Simulation summary

## unsupported 6-cation-layer HfO2 (001) slab cleaved from the monoclinic P21/c phase, 2x1 cell, bare film, Al-doped at 1 Hf sites with 1 interstitial H, cell area 53 Å², dopants in the 2nd cation layer
r2SCAN+rVV10 results
remark: not checked against measurements
mean change on doping in the bond vectors of cation layer 1, counted from the face near the dopants: 0.15 Å
mean change on doping in the bond vectors of cation layer 2, counted from the face near the dopants: 0.20 Å
mean change on doping in the bond vectors of cation layer 3, counted from the face near the dopants: 0.04 Å
mean change on doping in the bond vectors of cation layer 4, counted from the face near the dopants: 0.01 Å
mean change on doping in the bond vectors of cation layer 5, counted from the face near the dopants: 0.00 Å
mean change on doping in the bond vectors of cation layer 6, counted from the face near the dopants: 0.00 Å

## unsupported 6-cation-layer ZrO2 (111) slab cleaved from the monoclinic P21/c phase, yttrium doping in the second cation plane, 2 Y in place of Zr plus 1 O vacancy per 49 Å², bare surfaces
r2SCAN+rVV10 results
remark: not checked against measurements
mean change on doping in the bond vectors of cation layer 1, counted from the face near the dopants: 0.43 Å
mean change on doping in the bond vectors of cation layer 2, counted from the face near the dopants: 0.35 Å
mean change on doping in the bond vectors of cation layer 3, counted from the face near the dopants: 0.15 Å
mean change on doping in the bond vectors of cation layer 4, counted from the face near the dopants: 0.08 Å
mean change on doping in the bond vectors of cation layer 5, counted from the face near the dopants: 0.04 Å
mean change on doping in the bond vectors of cation layer 6, counted from the face near the dopants: 0.02 Å

## free-standing ZrO2 slab (parent phase: tetragonal P42/nmc, orientation: (101), cation layers: 6), indexed to 3.6 Å × 3.6 Å × 5.2 Å, uncovered surfaces, 1 Sn for Zr per 45 Å² of cell area, dopants in the outermost cation layer
r2SCAN+rVV10 results
remark: not checked against measurements
mean change on doping in the bond vectors of cation layer 1, counted from the face near the dopants: 0.18 Å
mean change on doping in the bond vectors of cation layer 2, counted from the face near the dopants: 0.09 Å
mean change on doping in the bond vectors of cation layer 3, counted from the face near the dopants: 0.03 Å
mean change on doping in the bond vectors of cation layer 4, counted from the face near the dopants: 0.01 Å
mean change on doping in the bond vectors of cation layer 5, counted from the face near the dopants: 0.01 Å
mean change on doping in the bond vectors of cation layer 6, counted from the face near the dopants: 0.04 Å

## a free-standing (111) film of 6 cation layers cut from polar orthorhombic (Pca21) Hf0.5Zr0.5O2, polar axis c, Hf and Zr in alternate planes, 1×2 cell, with 2 × (OH⁻ added on the positive face and H⁺ added on the negative face), doped with 2 Y for Hf and 1 O vacancy per 91 Å² cell, dopants in the outermost cation layer at the polarization's negative face
r2SCAN+rVV10 results
remark: not checked against measurements; includes a lasting rearrangement of the host
mean doping-induced bond-vector change in cation layer 1 from the positive polar face: 0.00 Å
mean doping-induced bond-vector change in cation layer 2 from the positive polar face: 0.00 Å
mean doping-induced bond-vector change in cation layer 3 from the positive polar face: 0.01 Å
mean doping-induced bond-vector change in cation layer 4 from the positive polar face: 0.02 Å
mean doping-induced bond-vector change in cation layer 5 from the positive polar face: 0.12 Å
mean doping-induced bond-vector change in cation layer 6 from the positive polar face: 0.47 Å